Crystal; Space group; System; Theory; Remark; Result
lead atom replacing tungsten in a free-standing 2H-WS2 monolayer; -; -; r2SCAN+rVV10; "the same atoms are lower as another defect; a lower bound, as the guest's own compounds aren't counted; not checked against measurements"; "neutral dopant formation energy in W-rich conditions with fcc Pb as the dopant reference 6.85 eV; neutral dopant formation energy in S-rich conditions with fcc Pb as the dopant reference 4.30 eV"
CoH(PF3)4 adsorbed on Si-terminated CoSi2(111); -; -; rev-vdW-DF2; this method missed its lab check on binding energies; "adsorption free energy in the harmonic approximation at 200 °C and 10 Pa 0.82 eV; adsorption free energy in the harmonic approximation at 300 °C and 10 Pa 1.10 eV; adsorption free energy in the harmonic approximation at 400 °C and 10 Pa 1.37 eV"
wurtzite ZnO; P63mc; interstitial Al; DD-RSH-CAM; this charge state isn't settled; nearest-neighbor Al-O distance (charge state +3) 1.74 Å
Si0.5Ge0.5(100)-(2×1), with one F on each dimer atom; -; "etch step F(g) → F (on the site's own Si), with the surface's Ge-Si (the named bond) parted (the first reaction of F• near the Si-Ge back bond of (*Ge)2SiF2; once the site has reacted with 1 F2), at a site where one Si atom starts bonded to F at 1.58, F at 1.59, Ge at 2.37, Ge at 2.37 Å, 1.22 nm² cell"; rev-vdW-DF2//r2SCAN+rVV10; "not checked against measurements; a structure isn't fully relaxed; its electronic state is in doubt; one random arrangement of the alloy"; reaction energy with the separated reactants as the zero of energy -4.45 eV